At the HSE06 on r2SCAN geometries level, an O atom (bonded to 2 In and 1 Zn; 3.70 Å from the defect) at an O vacancy (charge 0; the missing O was bonded to 2 In and 1 Ga; nearest metals Ga at 1.6 Å, In at 1.8 Å, In at 2.4 Å, Ga at 3.3 Å and Zn at 3.4 Å) in amorphous InGaZnO4 generated with a cooling rate of 3 K/ps (remark: such values missed their lab check; a learned potential made the glass) shows a nuclear quadrupole coupling constant C_Q of ¹⁷O of 4.89 MHz.